Computed values

BEEF-vdW gives the (110) surface of Ca2Zn3Ge (space group Pmc21) (3.8 Å film) an electronic DOS in a window of about ±0.2 eV centered on the Fermi energy of 0.917 states/eV per atom.